DFT results

According to HSE06, BaAg$_{2}$Se$_{2}$ (I4$_{1}$/amd, no. 141) has a lowest optical phonon at the zone centre (negative if imaginary) of 21.04 cm⁻¹.

According to r2SCAN, SrLi2SiTe4 (I222) has a lowest optical phonon at the zone centre (negative if imaginary) of 52.71 cm⁻¹.

According to PBEsol, VCuSe2 (P63mc) has a lowest optical phonon at the zone centre (negative if imaginary) of 45.93 cm⁻¹.

According to PET-OMat-S+D3(BJ) (machine-learned potential), Al$_{3}$PAsSb (Cm, no. 8) (+4.5% [010]/[001] shear strain) has a lowest optical phonon at the zone centre (negative if imaginary) of 40.89 cm⁻¹.

At the SevenNet-l3i5 (machine-learned potential) level, Sn$_{7}$C (Pm, no. 6) (+3.6% [001]/[010] shear strain) shows a lowest optical phonon at the zone centre (negative if imaginary) of 29.64 cm⁻¹.

According to PET-OMat-S+D3(BJ) (machine-learned potential), RbKSb2S4 (C2) (+1.6% biaxial strain in the (001) plane, other dimensions held) has a lowest optical phonon at the zone centre (negative if imaginary) of 43.93 cm⁻¹.

At the BEEF-vdW level, open-framework Si (Si24) (Cmcm, no. 63) (-0.8% strain applied along the [010] axis) shows a lowest optical phonon at the zone centre (negative if imaginary) of 54.53 cm⁻¹.

At the r2SCAN level, ScInAl$_{2}$N$_{4}$ (C2/m, no. 12) ((100) in-plane biaxial strain of +0.8%) shows a lowest optical phonon at the zone centre (negative if imaginary) of 166.7 cm⁻¹, a mean lattice thermal conductivity at 300 K of 11.39 W/(m K) and a mean lattice thermal conductivity at 300 K with a single isotope of each element of 11.39 W/(m K).

According to r2SCAN, VIrGe (F-43m) has a lowest optical phonon at the zone centre (negative if imaginary) of 218.9 cm⁻¹, a mean lattice thermal conductivity at 300 K of 33.58 W/(m K) and a mean lattice thermal conductivity at 300 K with a single isotope of each element of 34.50 W/(m K).

According to PET-OMat-S (machine-learned potential), Pt6AuBi (Fm-3m) has a lowest optical phonon at the zone centre (negative if imaginary) of 45.72 cm⁻¹.

At the r2SCAN level, SrRuO3 (I4/mcm) (+2% uniaxial strain along [001], other dimensions held) shows a lowest optical phonon at the zone centre (negative if imaginary) of -41.64 cm⁻¹.

At the MACE-MPA-0 (machine-learned potential) level, BaLaCuSe$_{4}$ (I4mm, no. 107) shows a lowest optical phonon at the zone centre (negative if imaginary) of 53.26 cm⁻¹.

At the PBEsol level, Zr$_{2}$NbMoN$_{4}$ (Pmm2, no. 25) shows a lowest optical phonon at the zone centre (negative if imaginary) of 128.9 cm⁻¹, an electron-phonon coupling constant λ of 0.541 and an electrons' mean free path at 300 K of 3.712 nm.

According to PBE0+SOC, ordered CdSe$_{0.5}$Te$_{0.5}$ (P3m1, no. 156) has a lowest optical phonon at the zone centre (negative if imaginary) of 33.07 cm⁻¹.

At the EAM (force field) level, CoNi5 (P-62m) (on the lattice of CoPd5) shows a lowest optical phonon at the zone centre (negative if imaginary) of 45.27 cm⁻¹.

At the MACE-MPA-0+D3(BJ) (machine-learned potential) level, BiS$_{2}$ (C2/m, no. 12) shows a lowest optical phonon at the zone centre (negative if imaginary) of 26.25 cm⁻¹.